[r2SCAN+rVV10] TiSi2O6 in the amorphous state, reaction Ti-O + H2O → Ti-OH + H-O of one molecule with one Ti-O bond, at one 1.75 Å bond picked for a low transition state, with the attacked Ti bonded to 4 O, and the leaving O to 2 Ti at an angle of 99° to the bond, with the molecule beside it, before it reacts (remark: a learned potential made the glass; other bonds change too): net charge on the attacked Ti by Bader partitioning = 2.28 e, leaving O Bader charge = -1.05 e, Bader charge of the oxygen from the molecule = -1.29 e, Bader charge on the transferred H atom = 0.67 e
[r2SCAN+rVV10] amorphous TiO2, reaction Ti-O + HF → Ti-F + H-O of one molecule with one Ti-O bond, at one 1.92 Å bond picked as typical, with the attacked Ti bonded to 6 O, and the leaving O to 3 Ti at angles of 97° and 155° to the bond, before the molecule comes (remark: a learned potential made the glass): net charge on the attacked Ti by Bader partitioning = 2.31 e, leaving O Bader charge = -1.18 e
[r2SCAN+rVV10] SrTiO3 in the amorphous state, reaction Ti-O + H2O → Ti-OH + H-O of one molecule with one Ti-O bond, at one 1.8 Å bond picked for a low transition state, with the attacked Ti bonded to 5 O, and the leaving O to 1 Ti and 3 Sr at angles of 100°, 100° and 106° to the bond, at the transition state (remark: a learned potential made the glass; other bonds change too; the attacked bond doesn't fully break; a higher saddle may lie on the way): net charge on the attacked Ti by Bader partitioning = 2.29 e, leaving O Bader charge = -1.34 e, Bader charge of the oxygen from the molecule = -1.36 e, Bader charge on the transferred H atom = 0.60 e